BaRh3Ge2 (P6/mmm, no. 191) by r²SCAN -> first-neighbor distance r(Rh–Ge) 2.50 Å, first-neighbor distance r(Ba–Ge) 3.39 Å
Sc6CrS8 (I4/mmm) by r²SCAN -> first-neighbor distance r(Cr–S) 2.48 Å, first-neighbor distance r(Sc–S) 2.58 Å